DFT results

According to DFT-PBEsol, Cd-site Ga in monteponite (CdO) (on 1 of 16 sublattice sites) has a density of states within about 0.4 eV of the Fermi energy of 0.038 states/eV per atom.